First-principles data

r2SCAN predicts that Na3LiFeH6 in R-3m, No. 166 has an energy separation between the two highest valence bands of 0.00 eV.